Calculated properties

Formula & Case & Functional & N-C separation at the saddle point for the dissociating bond [Å] & abs(ν$_{imag}$) at the TS, rigid slab [1/cm] & net Bader charge of the adsorbate at the transition state [e] & ZPE correction to E$_a$,fwd [eV] \\
\hline
the reaction CH2C(O)NC* → CH2CO* + CN* on Ni(111) & - & rev-vdW-DF2 & 1.97 & 301 & -0.83 & -0.11 \\
reaction Me-amd* → CH3CNCH3* + CH3N* on Al/Sc-terminated Al3Sc(111) & Me-amd: N,N'-dimethylacetamidinate & rev-vdW-DF2 & 1.80 & 214 & -2.33 & -0.04 \\
the reaction CH2CNC* → CH2C* + CN* on Co/Si-terminated CoSi(100) & - & rev-vdW-DF2 & 2.36 & 170 & -1.33 & -0.08 \\
CHNC* → CH* + CN* on Ni-terminated δ-Ni$_2$Si(100) (b < a < c) & - & rev-vdW-DF2 & 1.90 & 426 & -1.29 & -0.04 \\
the reaction CH3N(C)CH* → CH3NC* + CH* on Rh(111) & - & rev-vdW-DF2 & 1.80 & 477 & -0.45 & -0.09 \\
CH$_3$N(C)CH* fragmentation step giving CH$_3$NC* + CH* on an Ru(0001) slab & - & rev-vdW-DF2 & 1.83 & 484 & -0.81 & -0.09 \\